Computed values

r²SCAN+rVV10 run on clean (111) surface of bixbyite In₂O₃, reaction InCl3(PMe3)* + 3 H* (on O) → In vacancy holding 3 H + InCl3(PMe3)(g) at a top In atom (originally bonded to 5 O), 1.78 nm² supercell (remark: not checked against measurements; a state may be metastable; the last uptake includes an O atom's return to its site) finished: desorption energy of the etch product = 2.67 eV
r²SCAN+rVV10 run on α-AlF₃(01-12), 5c site, reaction Al(HCOO)2* + F* → Al vacancy + AlF(HCOO)2(g) at a top Al atom (originally bonded to 5 F), 1.92 nm² supercell (remark: not checked against measurements; a state may be metastable) finished: desorption energy of the etch product = 6.48 eV
r²SCAN+rVV10 run on fluorine-passivated β-Ga₂O₃(010) with 11.6 fluorine atoms per nm², reaction Ga(OiPr)2* + F* → Ga vacancy + GaF(OiPr)2(g) at a top Ga atom (originally bonded to 3 F and 2 O), 1.37 nm² supercell (remark: not checked against measurements; a state may be metastable; the surface is metastable, as it has a lower form) finished: desorption energy of the etch product = 5.88 eV
RPBE//r²SCAN+rVV10 run on Ir(111) (one adatom), reaction Ir(hfac)2* → Ir(hfac)2(g) at the added Ir atom (originally bonded to 3 Ir), 1.59 nm² supercell (remark: not checked against measurements) finished: desorption energy of the etch product = -0.16 eV
RPBE//r²SCAN+rVV10 run on β-ZrF₄ (100) facet, reaction Zr(OiPr)2* + 2 F* → Zr vacancy + ZrF2(OiPr)2(g) at a top Zr atom (originally bonded to 6 F), 1.54 nm² supercell (remark: not checked against measurements; a state may be metastable) finished: desorption energy of the etch product = 0.44 eV
r²SCAN+rVV10 run on ZnF₂ (110), reaction ZnH2* → Zn vacancy + ZnH2(g) at a top Zn atom (originally bonded to 5 F), 1.65 nm² supercell (remark: not checked against measurements; a state may be metastable) finished: desorption energy of the etch product = 2.18 eV
rev-vdW-DF2//r²SCAN+rVV10 run on Cl-terminated (-111) surface of monoclinic HfO₂ with 9.2 Cl atoms per nm², reaction Hf(en)* + 4 Cl* → Hf vacancy + HfCl4(en)(g) (en = ethylenediamine) at a top Hf atom (originally bonded to 4 O and 3 Cl), 1.31 nm² supercell (remark: not checked against measurements; includes the strain of a crowded layer; may include a rearrangement of the surface) finished: desorption energy of the etch product = 1.43 eV
HSE06-D3(BJ)//r²SCAN+rVV10 run on 5-fold site on the GaF₃(01-12) surface, reaction Ga(hfac)2* + F* → Ga vacancy + GaF(hfac)2(g) at a top Ga atom (originally bonded to 5 F), 2.01 nm² supercell (remark: not checked against measurements; a state may be metastable) finished: desorption energy of the etch product = 3.05 eV
r²SCAN+rVV10 run on HfF₄ (100), reaction HfCl4* → Hf vacancy + HfCl4(g) at a top Hf atom (originally bonded to 6 F), 1.52 nm² supercell (remark: not checked against measurements; a state may be metastable) finished: desorption energy of the etch product = 2.38 eV
ωB97M-V//r²SCAN+rVV10 run on SrF₂ (111), reaction SrH2* → Sr vacancy + SrH2(g) at a top Sr atom (originally bonded to 7 F), 1.29 nm² supercell (remark: not checked against measurements) finished: desorption energy of the etch product = 6.46 eV
r²SCAN+rVV10 run on amorphous HfF4, reaction Hf(acac)4* → Hf vacancy + Hf(acac)4(g) at a top Hf atom (originally bonded to 6 F), 1.39 nm² cell (remark: not checked against measurements; a state may be metastable; crowded by its periodic images; includes a rearrangement of the surface; one site of one small amorphous model) finished: desorption energy of the etch product = 2.98 eV
r²SCAN+rVV10 run on Cu(111) (one adatom), reaction CuCl2(N2H4)* → CuCl2(N2H4)(g) at the added Cu atom (originally bonded to 3 Cu), 1.37 nm² supercell (remark: not checked against measurements) finished: desorption energy of the etch product = 3.27 eV